When a neutral missing cadmium atom (site 2 of 2) in CdBiSb (P1) (36-atom cell) is calculated with LDA, the density of states within about 0.4 eV of the Fermi level is 0.384 states/eV per atom.

We ran vdW-DF2 on a neutral Si interstitial in ZrPtSi2 (P21/m) (32-atom cell) and found that its density of states within about 0.4 eV of the Fermi level is 0.337 states/eV per atom.

When TaWN (P4/nmm) is calculated with r2SCAN, the density of states within about 0.4 eV of the Fermi level is 0.223 states/eV per atom.

When Fe substituting for Ru in layered perovskite Sr2RuO4 (I4/mmm) (1 in 5) is calculated with r2SCAN (remark: doubtful: two programs disagree under PBEsol), the density of states within about 0.4 eV of the Fermi level is 0.173 states/eV per atom, the net spin moment of the cell is 4 μB and the largest spin moment on one atom is 3.930 μB.

We ran LDA on Sc₂Ag (C2/m) and found that its density of states within about 0.4 eV of the Fermi level is 1.505 states/eV per atom.

We ran vdW-DF-cx on Sc₃Sn (Pm-3m) and found that its density of states within about 0.4 eV of the Fermi level is 1.602 states/eV per atom.

We ran HSE06 on La₈As₃PSe₄ (R-3m) and found that its density of states within about 0.4 eV of the Fermi level is 0.338 states/eV per atom.

We ran r2SCAN on Y₂Cu₂Te (P-6m2) and found that its density of states within about 0.4 eV of the Fermi level is 0.612 states/eV per atom.

When a neutral missing copper atom (next to 10 Cu and 2 Mo) in MoCu₅ (R-3c) (36-atom cell) is calculated with r2SCAN+SOC, the density of states within about 0.4 eV of the Fermi level is 0.745 states/eV per atom.

We ran BEEF-vdW on a neutral missing germanium atom (site 4 of 5) in Ge₅Si₇C₄ (P1) (32-atom cell) and found that its density of states within about 0.4 eV of the Fermi level is 0.164 states/eV per atom.

When a molybdenum dopant on a rhodium site in L12 VRh₃ (1 in 24) is calculated with HSE06, the density of states within about 0.4 eV of the Fermi level is 0.454 states/eV per atom.

When a gold dopant on a gallium site in MnGaGe (P4/nmm) (1 in 8) is calculated with BLYP, the density of states within about 0.4 eV of the Fermi level is 0.539 states/eV per atom, the spin polarisation near the Fermi level is -22.88 %, the net spin moment of the cell is 15.13 μB and the largest spin moment on one atom is 1.962 μB.

We ran PBEsol on neutral cobalt on the copper site (next to 8 Al, 5 Cu and 1 Ru) in Ru₂CoCu₂Al₅ (P4mm) (40-atom cell) and found that its density of states within about 0.4 eV of the Fermi level is 0.506 states/eV per atom and its spin polarisation near the Fermi level is 0.29 %.

We ran r2SCAN+rVV10+SOC on a sulfur dopant on a phosphorus site in Ni₈In₂P (P4/mmm) (1 in 4) and found that its density of states within about 0.4 eV of the Fermi level is 0.740 states/eV per atom.

We ran TPSS on V5Rh4Pd (P4/mmm) and found that its density of states within about 0.4 eV of the Fermi level is 1.050 states/eV per atom.

When YFe₄Ni₈ (C2/m) is calculated with HSE06, the density of states within about 0.4 eV of the Fermi level is 0.222 states/eV per atom, the spin polarisation near the Fermi level is 8.24 % and the largest spin moment on one atom is 3.320 μB.